Relaxed structures from a DFT study of interstitial H in amorphous In-Sc oxide (In:Sc = 5:1)

They can include metastable forms and reference structures, such as a clean host or a free molecule. Learned potentials proposed many of the starting structures, and made any amorphous part.

A periodic cell (HIn50O90Sc10, charge +1), relaxed in r2SCAN:
151
Lattice="12.5252 0 0 0 12.5252 0 0 0 12.5252" pbc="T T T"
In 1.238 9.682 0.033
O 0.792 7.58 0.119
O 3.458 9.659 0.13
In 3.681 11.832 0.109
Sc 4.268 2.785 0.213
O 11.604 9.751 0.171
O 8.49 11.342 0.194
O 8.49 1.698 0.281
In 0.722 0.941 0.41
In 2.356 5.872 0.539
O 5.771 11.84 0.505
In 7.12 9.728 0.552
O 11.074 0.107 0.662
O 2.872 1.348 0.737
O 9.29 4.877 0.816
In 7.583 3.607 0.911
O 11.894 2.876 1.111
O 3.551 4.278 1.259
O 6.519 5.734 1.251
O 5.824 2.646 1.422
In 11.384 4.951 1.401
In 8.452 6.601 1.741
In 9.011 0.214 1.838
O 10.806 7.138 1.826
O 8.451 8.658 1.772
In 3.897 8.79 1.904
O 0.787 5.689 2.023
O 3.489 6.851 1.974
O 1.637 9.248 2.183
O 5.816 9.705 2.221
O 3.408 11.543 2.263
Sc 0.181 7.8 2.392
O 0.631 0.365 2.514
In 4.776 5.354 2.617
In 5.481 11.872 2.639
In 2.595 1.109 3.006
O 8.022 3.186 2.977
O 7.314 0.336 3.064
O 10.377 1.157 3.158
In 12.12 2.289 3.222
O 9.562 11.151 3.223
Sc 11.537 11.644 3.228
Sc 9.636 9.132 3.348
O 11.702 9.513 3.358
O 4.567 1.148 3.531
Sc 6.268 2.266 3.473
O 1.53 2.871 3.546
O 11.168 4.37 3.507
O 8.665 6.217 3.797
In 2.373 10.476 3.774
O 5.736 6.959 3.909
In 1.196 4.945 3.973
O 3.842 8.994 4.03
O 5.572 4.093 4.171
O 0.051 6.902 4.288
In 6.004 9.129 4.286
In 9.408 2.742 4.374
O 3.192 5.346 4.419
In 10.571 6.078 4.645
O 8.027 9.515 4.624
O 5.743 11.292 4.718
In 6.988 5.554 4.94
In 7.846 11.746 4.918
O 2.653 12.315 4.89
O 11.917 11.919 5.129
In 3.981 7.201 5.208
O 11.287 2.421 5.337
O 10.248 8.146 5.256
In 12.293 8.688 5.441
O 6.192 1.603 5.486
O 1.376 9.906 5.461
Sc 4.582 0.386 5.637
O 8.807 0.963 5.652
In 4.063 4.029 5.831
O 8.208 3.88 5.88
O 0.896 4.498 6.038
O 5.522 8.608 6.311
In 1.196 11.827 6.321
In 10.763 0.604 6.375
O 3.56 2.124 6.413
O 5.158 5.712 6.444
O 2.339 7.404 6.414
In 8.501 8.714 6.547
O 7.71 6.707 6.643
O 10.687 5.45 6.751
Sc 7.386 2.147 6.909
In 11.841 3.573 7.011
O 7.801 10.761 6.969
O 0.555 0.914 7.431
In 1.63 5.746 7.498
O 4.881 11.982 7.463
H 4.77 2.358 7.628
In 8.729 5.162 7.565
O 12.51 8.445 7.584
In 5.841 10.185 7.807
In 5.823 7.125 7.907
O 10.608 11.695 7.91
O 10.596 2.129 7.973
In 2.328 8.819 7.959
O 1.717 10.767 8.046
In 2.228 2.275 8.074
O 3.074 4.293 8.089
O 9.876 8.623 8.098
O 5.556 2.298 8.217
Sc 11.123 6.986 8.318
O 7.977 0.961 8.374
O 7.817 3.648 8.615
O 7.195 8.601 8.629
O 4.404 8.845 8.729
O 0.423 3.101 8.79
In 11.495 9.958 8.835
In 8.623 11.57 8.785
O 0.002 5.735 8.963
O 2.431 6.949 9.055
In 11.94 0.914 9.286
O 9.378 6.234 9.293
In 5.007 0.349 9.398
O 2.893 0.914 9.461
In 9.14 2.248 9.452
O 5.66 5.821 9.555
Sc 8.745 8.293 9.848
In 6.122 3.588 9.915
O 6.782 11.567 9.9
In 3.512 5.369 9.965
In 1.991 11.515 9.958
O 11.525 8.095 10.147
O 12.296 11.483 10.103
O 9.551 10.177 10.173
O 1.877 9.222 10.441
O 9.977 0.611 10.519
In 0.926 7.209 10.497
In 12.449 4.113 10.554
O 4.035 11.266 10.576
O 10.221 3.51 10.718
In 4.179 8.963 10.824
O 5.876 1.641 10.949
O 4.414 3.882 11.062
O 12.51 1.906 11.173
O 1.653 5.183 11.177
Sc 9.333 5.337 11.21
O 7.371 4.579 11.419
O 3.913 6.832 11.573
In 7.17 0.197 11.697
O 8.982 7.338 11.721
O 6.224 8.479 11.659
In 10.549 11.259 11.685
O 11.39 5.601 11.818
In 5.982 6.33 11.761
O 1.587 11.724 12.124
In 10.537 1.982 12.229
In 10.996 7.799 12.266

A periodic cell (HIn50O90Sc10, charge +1), relaxed in HSE06:
151
Lattice="12.5252 0 0 0 12.5252 0 0 0 12.5252" pbc="T T T"
In 1.231 9.691 0.01
O 0.793 7.603 0.083
O 3.443 9.667 0.118
O 11.602 9.763 0.097
In 3.658 11.838 0.109
Sc 4.26 2.8 0.232
O 8.457 11.328 0.212
O 8.494 1.687 0.283
In 0.722 0.93 0.417
In 2.379 5.892 0.534
O 5.72 11.903 0.528
O 11.054 0.106 0.649
In 7.147 9.683 0.581
O 2.863 1.351 0.749
O 9.306 4.877 0.829
In 7.603 3.603 0.921
O 11.858 2.892 1.127
O 3.558 4.296 1.266
O 6.543 5.74 1.26
O 5.832 2.675 1.418
In 11.426 4.976 1.389
In 8.997 0.209 1.839
In 8.474 6.57 1.781
O 10.83 7.135 1.79
O 8.458 8.619 1.805
O 3.568 6.873 1.909
In 3.886 8.82 1.893
O 0.829 5.743 2.01
O 1.63 9.249 2.169
O 5.815 9.716 2.215
O 3.396 11.532 2.268
Sc 0.176 7.814 2.397
O 0.611 0.375 2.507
In 4.794 5.372 2.605
In 5.464 11.877 2.64
In 2.571 1.108 3.019
O 8.026 3.158 2.994
O 7.302 0.335 3.065
O 10.368 1.151 3.157
In 12.083 2.318 3.224
O 11.672 9.539 3.344
O 9.541 11.167 3.251
Sc 11.521 11.675 3.256
Sc 9.629 9.157 3.367
O 4.549 1.152 3.528
Sc 6.247 2.267 3.46
O 11.348 4.447 3.507
O 1.501 2.857 3.554
O 8.687 6.137 3.817
In 2.372 10.469 3.772
O 5.741 6.95 3.93
In 1.157 4.939 3.961
O 3.833 8.98 4.019
O 5.564 4.103 4.155
O 0.042 6.942 4.29
In 5.987 9.121 4.278
In 9.324 2.629 4.429
O 3.161 5.353 4.413
O 8.003 9.501 4.631
In 10.591 6.068 4.66
O 5.732 11.288 4.709
In 7.826 11.726 4.915
O 2.662 12.309 4.894
In 6.983 5.539 4.953
O 11.925 11.97 5.138
In 3.971 7.192 5.208
O 10.229 8.145 5.241
O 11.219 2.44 5.34
In 12.264 8.7 5.442
O 1.319 9.932 5.414
O 6.193 1.606 5.475
Sc 4.584 0.397 5.637
O 8.794 0.912 5.68
In 4.056 4.034 5.791
O 8.171 3.849 5.913
O 0.877 4.516 6.045
O 5.504 8.589 6.302
In 1.207 11.825 6.321
In 10.76 0.592 6.41
O 3.569 2.149 6.414
O 5.134 5.705 6.442
O 2.356 7.409 6.44
In 8.482 8.693 6.548
O 7.699 6.682 6.65
O 10.67 5.436 6.755
Sc 7.348 2.137 6.942
In 11.84 3.571 7.005
O 7.761 10.727 6.966
O 0.574 0.9 7.445
In 1.645 5.741 7.499
O 4.936 11.999 7.462
H 4.778 2.382 7.645
In 8.722 5.147 7.577
O 12.488 8.483 7.576
In 5.807 10.158 7.763
In 5.817 7.107 7.911
O 10.535 11.624 7.854
O 10.633 2.107 7.984
In 2.34 8.805 7.99
O 1.888 10.78 7.988
In 2.239 2.278 8.076
O 3.054 4.288 8.118
O 9.856 8.587 8.087
O 5.562 2.313 8.226
Sc 11.13 6.983 8.326
O 8.005 0.961 8.376
O 7.836 3.634 8.646
O 7.185 8.579 8.624
O 4.422 8.831 8.743
O 0.423 3.092 8.797
In 11.444 9.96 8.827
In 8.584 11.552 8.761
O 0.013 5.733 8.949
O 2.433 6.937 9.062
In 11.997 0.962 9.317
O 9.39 6.215 9.291
In 5.015 0.34 9.406
O 2.908 0.909 9.441
In 9.173 2.232 9.447
O 5.662 5.806 9.553
Sc 8.747 8.277 9.826
In 6.136 3.588 9.941
In 2.011 11.503 9.922
O 6.801 11.601 9.932
In 3.519 5.359 9.973
O 12.332 11.496 10.011
O 11.536 8.085 10.125
O 9.547 10.179 10.155
O 1.891 9.227 10.412
O 10.048 0.627 10.52
In 0.935 7.214 10.488
In 12.463 4.128 10.551
O 4.037 11.273 10.583
O 10.221 3.504 10.724
In 4.191 8.966 10.83
O 5.881 1.643 10.938
O 4.426 3.887 11.081
O 0.012 1.933 11.205
O 1.659 5.196 11.184
Sc 9.344 5.337 11.219
O 7.375 4.596 11.437
O 3.932 6.833 11.552
In 7.133 0.195 11.728
O 9.007 7.346 11.69
O 6.22 8.473 11.696
In 10.525 11.275 11.667
O 11.399 5.594 11.809
In 5.983 6.326 11.776
O 1.579 11.728 12.102
In 10.543 1.988 12.235
In 11.006 7.804 12.244

A periodic cell (HIn50O90Sc10, charge -1), relaxed in r2SCAN:
151
Lattice="12.5252 0 0 0 12.5252 0 0 0 12.5252" pbc="T T T"
In 1.311 9.716 0.006
O 0.847 7.605 0.101
O 3.519 9.692 0.079
O 11.667 9.787 0.116
Sc 4.263 2.713 0.221
O 8.549 11.407 0.172
O 8.532 1.725 0.399
In 0.742 0.892 0.454
In 2.409 5.887 0.548
In 7.151 9.787 0.54
O 5.915 11.64 0.565
O 11.151 0.119 0.665
O 9.346 4.89 0.837
O 2.783 1.41 0.864
In 7.619 3.65 0.96
O 11.881 2.9 1.156
O 3.583 4.295 1.267
O 6.568 5.743 1.285
O 5.864 2.638 1.41
In 11.448 4.979 1.405
In 8.507 6.639 1.71
O 8.499 8.698 1.749
O 10.85 7.165 1.811
In 9.011 0.189 1.854
In 3.921 8.848 1.875
O 0.846 5.741 2.021
O 3.558 6.893 1.951
O 1.657 9.268 2.149
O 3.454 11.508 2.188
O 5.864 9.632 2.251
Sc 0.215 7.825 2.395
O 0.627 0.33 2.583
In 4.781 5.356 2.627
In 5.482 11.822 2.66
In 2.584 1.135 3.035
O 8.019 3.224 3.029
O 7.303 0.331 3.077
O 10.372 1.149 3.164
O 9.558 11.141 3.23
In 12.084 2.308 3.259
Sc 11.534 11.665 3.283
Sc 9.652 9.136 3.355
O 11.707 9.525 3.354
O 4.574 1.123 3.517
Sc 6.259 2.252 3.472
O 11.348 4.446 3.526
O 1.497 2.871 3.572
In 2.391 10.498 3.736
O 8.707 6.24 3.779
O 5.75 6.927 3.928
In 1.181 4.942 3.984
O 3.833 8.981 4.024
O 5.569 4.08 4.163
O 0.08 6.939 4.29
In 6.011 9.088 4.283
O 3.189 5.322 4.444
In 9.313 2.622 4.456
O 8.034 9.502 4.636
In 10.606 6.082 4.65
O 5.733 11.265 4.737
In 7.023 5.52 4.915
In 7.826 11.721 4.937
O 2.65 12.303 4.868
In 3.967 7.178 5.2
O 11.863 11.933 5.184
O 10.262 8.152 5.269
O 11.22 2.428 5.372
O 1.359 9.928 5.402
O 6.166 1.639 5.5
In 12.299 8.699 5.452
Sc 4.559 0.433 5.648
O 8.808 0.893 5.612
O 8.169 3.877 5.884
In 4.117 3.984 5.871
O 0.877 4.5 6.059
O 3.411 2.105 6.237
O 5.502 8.574 6.286
In 1.176 11.833 6.302
O 5.182 5.691 6.442
O 2.338 7.387 6.43
In 10.706 0.598 6.488
O 7.726 6.716 6.626
In 8.512 8.719 6.564
O 10.724 5.461 6.753
In 11.858 3.539 7.043
O 7.734 10.725 6.989
Sc 7.209 2.174 7.075
O 0.524 0.912 7.42
O 4.864 11.996 7.449
In 8.774 5.175 7.53
In 1.656 5.708 7.515
O 12.511 8.44 7.589
In 5.757 10.169 7.721
In 5.84 7.109 7.892
O 10.524 11.561 7.866
In 2.311 2.257 8.018
In 2.317 8.78 7.994
O 1.759 10.743 7.984
O 10.642 2.139 8.075
O 3.127 4.274 8.083
O 9.865 8.591 8.122
O 8.186 0.917 8.175
Sc 11.139 6.981 8.339
O 5.619 2.234 8.466
O 7.903 3.69 8.579
O 7.177 8.611 8.637
O 4.413 8.778 8.689
O 0.516 3.099 8.802
In 11.477 9.95 8.848
In 8.573 11.534 8.807
O 0.016 5.72 8.987
O 2.464 6.889 9.071
O 9.393 6.235 9.305
In 4.931 0.402 9.409
O 2.799 0.868 9.426
In 12.035 0.99 9.352
In 9.079 2.19 9.53
O 5.696 5.821 9.544
In 6.229 3.657 9.887
Sc 8.719 8.275 9.868
In 1.996 11.462 9.914
In 3.568 5.312 9.983
O 6.815 11.807 9.971
O 11.561 8.092 10.143
O 12.327 11.49 10.061
O 9.526 10.152 10.198
O 1.887 9.184 10.389
O 4.048 11.143 10.431
O 10.113 0.622 10.541
In 0.955 7.174 10.508
In 12.49 4.096 10.573
H 7.457 2.047 10.667
O 10.265 3.509 10.736
In 4.233 8.951 10.794
O 4.571 3.883 11.116
O 0.053 1.948 11.234
O 1.715 5.149 11.192
Sc 9.393 5.332 11.212
O 7.421 4.662 11.443
O 5.024 1.091 11.518
O 3.96 6.827 11.558
O 6.304 8.474 11.633
O 9.039 7.335 11.745
In 10.544 11.292 11.682
In 7.067 0.368 11.782
O 11.457 5.624 11.823
In 6.017 6.33 11.789
O 1.699 11.752 12.085
In 10.566 1.993 12.261
In 11.045 7.834 12.257
In 3.843 11.946 12.483

A periodic cell (HIn50O90Sc10, charge -1), relaxed in HSE06:
151
Lattice="12.5252 0 0 0 12.5252 0 0 0 12.5252" pbc="T T T"
O 0.845 7.618 0.075
O 3.506 9.68 0.072
O 11.667 9.794 0.051
Sc 4.264 2.709 0.226
O 8.543 11.401 0.194
In 0.754 0.865 0.44
O 8.539 1.717 0.405
O 11.166 0.125 0.637
In 2.416 5.886 0.551
In 7.145 9.779 0.57
O 5.913 11.629 0.579
O 9.339 4.908 0.846
O 2.776 1.41 0.875
In 7.632 3.647 0.973
O 11.838 2.932 1.16
O 3.596 4.302 1.262
O 6.578 5.746 1.297
O 5.873 2.652 1.408
In 11.457 5.004 1.398
In 8.504 6.626 1.751
O 10.863 7.169 1.783
O 8.487 8.674 1.773
In 8.996 0.198 1.87
O 3.6 6.897 1.909
In 3.907 8.855 1.873
O 0.86 5.771 2.021
O 1.648 9.269 2.14
O 3.455 11.489 2.187
O 5.848 9.629 2.264
Sc 0.204 7.839 2.402
O 0.618 0.342 2.57
In 4.792 5.364 2.618
In 5.466 11.82 2.666
In 2.564 1.145 3.04
O 8.02 3.181 3.038
O 7.284 0.318 3.08
O 10.376 1.149 3.158
In 12.057 2.338 3.241
O 9.561 11.155 3.222
O 11.684 9.54 3.341
Sc 11.529 11.692 3.302
Sc 9.641 9.169 3.362
O 4.557 1.124 3.518
Sc 6.243 2.248 3.47
O 11.4 4.487 3.524
O 1.469 2.872 3.574
In 2.395 10.494 3.734
O 8.71 6.184 3.798
O 5.746 6.919 3.947
In 1.164 4.946 3.982
O 3.82 8.965 4.021
O 5.559 4.084 4.155
O 0.064 6.964 4.292
In 5.996 9.081 4.285
O 3.17 5.331 4.445
In 9.273 2.576 4.489
O 8.015 9.513 4.644
In 10.608 6.084 4.66
O 5.713 11.261 4.735
In 7.01 5.511 4.933
O 2.654 12.3 4.867
In 7.788 11.716 4.954
In 3.961 7.173 5.207
O 11.877 11.967 5.192
O 10.242 8.158 5.252
O 11.183 2.445 5.372
In 12.273 8.712 5.45
O 1.31 9.949 5.359
O 6.178 1.624 5.501
O 8.826 0.838 5.604
Sc 4.558 0.437 5.651
In 4.101 3.997 5.849
O 8.138 3.861 5.904
O 0.86 4.523 6.064
O 3.433 2.124 6.252
O 5.494 8.563 6.286
In 1.189 11.828 6.303
O 5.166 5.688 6.446
In 10.71 0.59 6.5
O 2.354 7.383 6.458
O 7.72 6.703 6.631
In 8.495 8.709 6.563
O 10.71 5.454 6.751
In 11.861 3.534 7.035
O 7.702 10.701 7
Sc 7.173 2.179 7.107
O 0.557 0.9 7.434
In 8.771 5.169 7.533
In 1.665 5.702 7.524
O 4.908 12.009 7.454
O 12.495 8.477 7.579
In 5.728 10.153 7.702
O 10.481 11.528 7.83
In 5.837 7.098 7.901
O 1.912 10.748 7.932
In 2.322 2.258 8.027
In 2.327 8.765 8.019
O 10.671 2.121 8.078
O 3.113 4.272 8.098
O 9.857 8.57 8.105
O 8.203 0.934 8.165
Sc 11.149 6.983 8.34
O 5.636 2.235 8.502
O 7.917 3.689 8.594
O 7.176 8.584 8.643
O 4.428 8.764 8.703
O 0.517 3.102 8.799
In 11.44 9.957 8.846
In 8.551 11.542 8.785
O 0.025 5.725 8.979
O 2.466 6.876 9.083
O 9.411 6.223 9.297
In 4.946 0.4 9.421
O 2.824 0.863 9.413
In 12.068 1.01 9.361
In 9.098 2.184 9.528
O 5.69 5.808 9.542
Sc 8.737 8.267 9.841
In 6.245 3.669 9.907
In 2.023 11.453 9.876
In 3.573 5.301 9.995
O 12.371 11.5 9.976
O 6.839 11.852 9.988
O 11.568 8.088 10.123
O 9.528 10.166 10.174
O 1.898 9.183 10.365
O 4.062 11.135 10.434
O 10.147 0.629 10.54
In 0.96 7.175 10.502
In 12.496 4.103 10.569
H 7.477 2.062 10.688
O 10.264 3.507 10.742
In 4.239 8.944 10.8
O 4.564 3.854 11.107
O 0.071 1.963 11.245
O 1.713 5.156 11.2
Sc 9.399 5.339 11.218
O 5.02 1.072 11.544
O 7.417 4.685 11.457
O 3.977 6.814 11.547
O 9.06 7.349 11.707
O 6.284 8.475 11.681
In 10.511 11.3 11.684
In 7.059 0.366 11.805
O 11.455 5.619 11.817
In 6.021 6.339 11.807
O 1.711 11.743 12.062
In 11.051 7.837 12.238
In 10.576 1.995 12.259
In 1.308 9.716 12.512
In 3.847 11.926 12.476

A periodic cell (In50O90Sc10), relaxed in r2SCAN:
150
Lattice="12.5252 0 0 0 12.5252 0 0 0 12.5252" pbc="T T T"
In 1.252 9.673 0.039
O 0.798 7.576 0.108
O 3.468 9.659 0.136
In 3.686 11.835 0.101
Sc 4.309 2.756 0.219
O 11.615 9.754 0.162
O 8.468 11.333 0.152
O 8.481 1.68 0.271
In 0.732 0.942 0.403
In 2.402 5.837 0.531
O 5.767 11.808 0.529
O 11.095 0.119 0.63
In 7.13 9.703 0.567
O 2.887 1.338 0.726
O 9.314 4.855 0.824
In 7.598 3.587 0.93
O 11.882 2.876 1.1
O 3.55 4.223 1.301
O 6.527 5.67 1.279
In 11.429 4.96 1.388
O 5.842 2.621 1.459
In 8.991 0.195 1.828
In 8.457 6.557 1.763
O 10.824 7.13 1.826
O 8.429 8.604 1.794
O 3.575 6.812 1.94
In 3.93 8.759 1.893
O 0.844 5.706 2.008
O 1.671 9.213 2.181
O 5.831 9.688 2.241
O 3.399 11.531 2.26
Sc 0.207 7.78 2.401
O 0.629 0.364 2.489
In 4.774 5.285 2.668
In 5.464 11.847 2.657
O 9.677 11.07 2.946
In 2.58 1.105 3.017
O 8.035 3.135 3.004
O 7.315 0.281 3.101
O 10.356 1.129 3.161
In 12.069 2.299 3.215
Sc 11.572 11.616 3.168
Sc 9.647 9.148 3.323
O 11.748 9.479 3.37
O 4.556 1.139 3.539
Sc 6.263 2.228 3.493
O 1.494 2.849 3.513
O 11.329 4.42 3.495
O 8.691 6.138 3.809
In 2.406 10.431 3.781
O 5.774 6.932 3.929
In 1.208 4.915 3.963
O 3.864 8.939 4.023
O 5.593 4.037 4.233
O 0.081 6.904 4.298
In 6.029 9.119 4.305
In 9.315 2.605 4.473
O 3.218 5.298 4.452
In 10.607 6.062 4.639
O 8.051 9.637 4.627
O 5.629 11.253 4.733
O 2.626 12.276 4.864
In 7.007 5.524 4.966
In 7.636 11.855 5.098
O 11.915 11.863 5.103
In 4.012 7.161 5.213
O 10.235 8.138 5.237
O 11.25 2.419 5.33
In 12.281 8.7 5.424
O 6.255 1.435 5.494
O 1.414 9.86 5.479
Sc 4.504 0.407 5.664
O 8.847 0.901 5.71
O 8.131 3.842 5.937
In 4.106 3.995 5.951
O 0.883 4.502 6.033
O 3.393 2.099 6.225
O 5.559 8.618 6.337
In 1.187 11.791 6.304
In 10.804 0.56 6.381
O 2.383 7.38 6.422
O 5.2 5.705 6.466
In 8.504 8.748 6.53
O 7.738 6.729 6.648
O 10.692 5.43 6.745
In 11.861 3.546 7.002
O 7.742 10.764 7.031
Sc 7.162 2.199 7.076
O 0.543 0.89 7.39
In 1.619 5.742 7.488
O 4.834 11.985 7.471
In 8.74 5.163 7.562
O 12.513 8.425 7.567
In 5.854 7.135 7.919
In 2.328 8.808 7.942
In 5.819 10.207 7.895
O 10.582 11.63 7.878
O 10.654 2.096 7.985
In 2.302 2.261 8.016
O 1.704 10.751 8.045
O 3.086 4.302 8.062
O 9.874 8.613 8.082
O 5.496 2.37 8.279
Sc 11.127 6.978 8.308
O 7.983 0.98 8.383
O 7.868 3.687 8.676
O 7.19 8.607 8.691
O 4.393 8.838 8.743
O 0.486 3.083 8.77
In 11.502 9.95 8.828
In 8.631 11.589 8.809
O 12.522 5.717 8.962
O 2.417 6.94 9.051
In 12.016 0.937 9.29
O 9.397 6.233 9.296
In 4.967 0.467 9.354
In 9.186 2.255 9.428
O 2.833 0.919 9.468
O 5.662 5.832 9.556
Sc 8.769 8.28 9.846
In 6.111 3.562 9.918
In 3.526 5.368 9.944
O 6.754 11.609 9.871
In 2.002 11.49 9.959
O 11.535 8.094 10.134
O 12.305 11.49 10.084
O 9.558 10.172 10.172
O 1.882 9.217 10.446
O 9.998 0.61 10.498
In 12.469 4.1 10.536
In 0.931 7.196 10.504
O 4.045 11.285 10.565
O 10.254 3.513 10.714
In 4.182 8.952 10.838
O 5.755 1.635 11.064
O 0.006 1.919 11.173
O 4.498 4.019 11.176
O 1.673 5.158 11.167
Sc 9.337 5.329 11.21
O 7.387 4.554 11.43
O 3.883 6.837 11.563
In 7.114 0.184 11.695
O 9.005 7.332 11.721
O 6.193 8.432 11.72
In 10.552 11.263 11.678
O 11.408 5.604 11.81
In 5.936 6.256 11.787
O 1.588 11.714 12.124
In 10.535 1.978 12.219
In 11.01 7.797 12.268

A periodic cell (HIn50O90Sc10, charge +1), relaxed in r2SCAN:
151
Lattice="12.5252 0 0 0 12.5252 0 0 0 12.5252" pbc="T T T"
O 0.798 7.588 0.116
In 1.241 9.685 0.06
O 3.468 9.68 0.122
In 3.67 11.852 0.12
Sc 4.295 2.771 0.208
O 11.602 9.765 0.186
O 8.449 11.368 0.2
O 8.47 1.715 0.279
In 0.724 0.955 0.433
In 2.388 5.853 0.529
O 5.746 11.814 0.54
In 7.125 9.716 0.555
O 11.044 0.115 0.676
O 2.874 1.348 0.746
O 9.311 4.872 0.831
In 7.588 3.626 0.935
O 11.871 2.878 1.127
O 3.534 4.244 1.289
O 6.531 5.708 1.252
O 5.831 2.652 1.444
In 11.419 4.969 1.397
In 8.462 6.595 1.746
In 8.995 0.199 1.842
O 10.815 7.146 1.831
O 8.445 8.649 1.791
O 3.565 6.841 1.921
In 3.91 8.792 1.889
O 0.831 5.711 2.008
O 1.655 9.225 2.193
O 5.827 9.698 2.231
O 3.393 11.526 2.277
Sc 0.199 7.778 2.389
O 0.61 0.36 2.514
In 4.769 5.313 2.63
In 5.461 11.851 2.675
In 2.569 1.106 3.03
O 8.024 3.171 3.009
O 7.303 0.33 3.084
O 10.344 1.136 3.184
In 12.062 2.306 3.239
O 9.56 11.13 3.205
Sc 11.532 11.639 3.213
Sc 9.646 9.124 3.352
O 11.717 9.514 3.37
O 4.549 1.131 3.535
Sc 6.242 2.262 3.469
O 1.487 2.847 3.535
O 11.323 4.424 3.507
O 8.685 6.18 3.804
In 2.383 10.442 3.793
O 5.757 6.94 3.907
In 1.187 4.917 3.967
O 3.853 8.961 4.021
O 5.579 4.08 4.184
O 0.071 6.908 4.285
In 6.017 9.103 4.279
O 3.194 5.301 4.433
In 9.296 2.614 4.467
In 10.595 6.059 4.648
O 8.035 9.516 4.646
O 5.73 11.274 4.755
In 6.997 5.54 4.945
In 7.826 11.739 4.934
O 2.635 12.276 4.893
O 11.917 11.894 5.118
In 3.989 7.154 5.182
O 11.216 2.431 5.345
O 10.251 8.132 5.259
In 12.297 8.685 5.418
O 6.164 1.614 5.489
O 1.416 9.871 5.512
Sc 4.526 0.437 5.654
O 8.788 0.909 5.735
O 8.118 3.856 5.938
In 4.1 3.992 5.897
O 0.859 4.495 6.046
O 3.386 2.109 6.238
O 5.511 8.591 6.299
In 1.176 11.809 6.32
In 10.787 0.574 6.391
O 5.187 5.697 6.446
O 2.369 7.378 6.399
In 8.53 8.708 6.557
O 7.72 6.718 6.659
O 10.661 5.434 6.761
Sc 7.183 2.214 7.004
In 11.819 3.563 7.017
O 7.773 10.758 6.991
O 0.507 0.908 7.384
In 1.597 5.755 7.485
O 12.513 8.341 7.537
O 4.796 11.996 7.477
In 8.714 5.156 7.583
In 5.78 10.202 7.714
In 5.839 7.139 7.897
In 2.316 8.813 7.906
O 10.642 11.588 7.866
O 10.605 2.081 7.983
In 2.241 2.291 7.983
O 3.064 4.304 8.073
O 9.88 8.668 8.139
O 1.439 10.686 8.107
O 5.581 2.277 8.331
Sc 11.107 6.985 8.331
O 8.014 0.89 8.37
O 7.166 8.658 8.643
O 7.873 3.628 8.668
O 4.358 8.902 8.704
O 0.427 3.074 8.787
In 11.665 9.941 8.804
In 8.742 11.397 8.765
H 7.306 0.487 9.014
O 12.505 5.718 8.972
O 2.409 6.962 9.037
In 12.023 0.96 9.314
O 9.359 6.247 9.305
In 4.837 0.481 9.389
O 2.725 0.906 9.43
In 9.201 2.263 9.465
O 5.672 5.84 9.529
O 6.851 11.909 9.849
In 6.102 3.56 9.93
In 3.522 5.388 9.928
Sc 8.711 8.278 9.871
In 1.955 11.474 9.99
O 11.568 8.122 10.134
O 12.252 11.511 10.144
O 9.476 10.139 10.274
O 9.998 0.631 10.508
In 0.942 7.206 10.51
O 1.873 9.241 10.461
In 12.464 4.12 10.553
O 4.026 11.317 10.562
O 10.264 3.529 10.735
In 4.176 8.968 10.815
O 5.645 1.658 11.123
O 0.001 1.928 11.206
O 4.518 4.087 11.193
O 1.677 5.175 11.162
Sc 9.337 5.34 11.226
O 7.394 4.552 11.413
O 3.884 6.876 11.532
O 9.001 7.336 11.74
O 6.227 8.462 11.656
In 10.539 11.269 11.692
In 7.083 0.276 11.785
O 11.408 5.624 11.82
In 5.924 6.265 11.765
O 1.575 11.727 12.144
In 10.534 1.988 12.244
In 11.008 7.816 12.264
